{"compound": "Si0.5Ge0.5(100)-(2×1), with one H on each dimer atom, then modified (H replaced by Cl: 1.6 per nm²)", "system": "recoil ejection of Cl from the surface, kick along the outward normal to the Cl atom, which has 1 Cl-Si bond to the surface and is outermost, 1.22 nm² cell at 0 K, one trajectory after a recoil of 4.993 eV", "method": "r²SCAN molecular dynamics", "height gained by the chlorine atom after 10.19 fs [Å]": 0.51, "height gained by the chlorine atom after 22.5 fs [Å]": 1.04, "height gained by the chlorine atom after 35.7 fs [Å]": 1.51, "height gained by the chlorine atom after 53.3 fs [Å]": 2.00, "height gained by the chlorine atom after 77.5 fs [Å]": 2.53}